Task: estimate the CCSD(T)//ωB97X-D3(BJ) result for the gas-phase reaction Si(CH3)3(N(CH3)2) + SiH3NHSiH3 → Si(CH3)3(N(SiH3)2) + HN(CH3)2 (second reactant: a molecular model of an imide bridge; surface modeled: silicon nitride) (remark: not checked against measurements).
Answer: enthalpy of reaction at 298 K -17.8 kJ/mol

Task: estimate the r²SCAN+rVV10 result for HfO<sub>2</sub> in the polar orthorhombic phase (space group Pca2_1, No. 29) with uncompensated V_O on 3.12% of O sites ((001) film at 0% biaxial strain, Hf32O62 cell, single domain, axis 1 the long one and 3 along the polarization as counted from fluorite) (remark: not checked against measurements).
Answer: piezoelectric modulus e<sub>33</sub> -1.65 C m⁻², piezoelectric modulus e<sub>31</sub> -1.42 C m⁻², piezoelectric modulus e<sub>32</sub> -1.42 C m⁻², piezoelectric modulus e<sub>15</sub> -0.19 C m⁻² and piezoelectric modulus e<sub>24</sub> 0.65 C m⁻²